First-principles data

According to CHGNet 0.3.0 (machine-learned potential), rhombohedral InVO$_{3}$ (R-3, no. 148) has a lowest optical-branch frequency at the BZ center (negative for an imaginary mode) of 94.02 cm^-1.
At the MACE-MPA-0 (machine-learned potential) level, cubic Cr$_{8}$N (Fm-3m, no. 225) shows a lowest optical-branch frequency at the BZ center (negative for an imaginary mode) of 65.12 cm^-1.
At the PBEsol level, La2CuC (Immm) shows a lowest optical-branch frequency at the BZ center (negative for an imaginary mode) of 62.19 cm^-1, a λ of 0.573 and an electron mean free path at 300 K of 3.836 nm.
According to r2SCAN, trigonal In$_{2}$B$_{4}$P$_{3}$Sb$_{3}$ (P3m1, no. 156) has a lowest optical-branch frequency at the BZ center (negative for an imaginary mode) of 40.59 cm^-1.
According to r2SCAN, Hf2ZrTa3Ti6 (Cmmm) (on the lattice of Hf2ZrTa3Mn6) has a lowest optical-branch frequency at the BZ center (negative for an imaginary mode) of 29.44 cm^-1.
At the PBEsol+SOC level, tetragonal SnSi$_{3}$ (P-4m2, no. 115) (at a pressure of 2 GPa) shows a lowest optical-branch frequency at the BZ center (negative for an imaginary mode) of 78.76 cm^-1.
At the PBEsol level, orthorhombic Nb$_{2}$TiSi$_{6}$ (C222, no. 21) shows a lowest optical-branch frequency at the BZ center (negative for an imaginary mode) of 128.8 cm^-1, a λ of 0.243 and an electron mean free path at 300 K of 17.57 nm.
At the HSE06 level, hexagonal ScYCTe (P-6m2, no. 187) shows a lowest optical-branch frequency at the BZ center (negative for an imaginary mode) of 76.84 cm^-1.
According to MACE-MPA-0 (machine-learned potential), rhombohedral Zn$_{2}$HgPbS$_{4}$ (R3m, no. 160) (same cell size and shape as CdHgZn$_{2}$S$_{4}$) has a lowest optical-branch frequency at the BZ center (negative for an imaginary mode) of -26.01 cm^-1.
At the r2SCAN level, NaCuC2 (P4/mmm) (-2% biaxial strain in the (110) plane) shows a lowest optical-branch frequency at the BZ center (negative for an imaginary mode) of 99.67 cm^-1.
At the PBEsol level, Pt3Au2 (R-3m) shows a lowest optical-branch frequency at the BZ center (negative for an imaginary mode) of 34.06 cm^-1.
According to SG4, rhombohedral Al$_{2}$In$_{2}$As$_{3}$Sb (R3m, no. 160) (+3% [1-100] uniaxial strain) has a lowest optical-branch frequency at the BZ center (negative for an imaginary mode) of 25.86 cm^-1.
At the r2SCAN level, tetragonal FeCuSrB$_{2}$ (I-4m2, no. 119) shows a lowest optical-branch frequency at the BZ center (negative for an imaginary mode) of 115.1 cm^-1.
At the r2SCAN level, orthorhombic Al$_{2}$Ga$_{2}$P$_{2}$BiSb (Pmm2, no. 25) shows a lowest optical-branch frequency at the BZ center (negative for an imaginary mode) of 52.54 cm^-1.
At the PBEsol level, tetragonal RuFeCaGe$_{2}$ (I-4m2, no. 119) shows a lowest optical-branch frequency at the BZ center (negative for an imaginary mode) of 118.0 cm^-1.
According to MACE-MPA-0 (machine-learned potential), La4Co2Zn2BC (I4/mmm) has a lowest optical-branch frequency at the BZ center (negative for an imaginary mode) of -46.63 cm^-1.